Simulation summary

Within GW (G0W0@PBE), LaYO3 (P3m1) is found to have a computed band gap of 5.47 eV.

orthorhombic perovskite BaTiO3 was studied in MACE-MPA-0 (machine-learned potential), where its energy relative to the R3m structure equals 0.92 meV/atom.

ScGe2SbTe5 (P3m1) was studied in HSE06 hybrid DFT, where its computed smallest direct gap equals 0.646 eV.

SnGeSe4 (Cmmm) was studied in LAK, where its density of states within about 0.2 eV of the Fermi level equals 0.200 states/eV per atom.